DFT results

We ran transition-state theory on rev-vdW-DF2//r2SCAN+rVV10 (no better than guessing on published processes) on the initial uptake of tetrakis(dimethylamido)hafnium after the inhibitor 3-hexyne (100 Pa; a full layer wherever it stays) on bare W(110) versus amorphous HfO2 with 6.7 OH per nm² (precursor at 10 Pa) (remark: this method missed its lab check on sticking probabilities; first steps on ideal surfaces, not a film's selectivity; one patch of a glass that a learned potential made; this approach missed its lab check on selectivity; uptake on W(110) is rough) and found that its log10 of the uptake rate on W(110) over that on HfO2 (150 °C) is -23.7, its log10 of the uptake rate on W(110) over that on HfO2 (250 °C) is -21.2 and its log10 of the uptake rate on W(110) over that on HfO2 (350 °C) is -19.3.